Calculated properties

r²SCAN, with independent particles run on Pb2ZrTiO6 [P4mm], gap: own, wavelength: 633, pitch: 285, height: 316 finished: n_film(633 nm) = 2.54, k_film(633 nm) = 0.00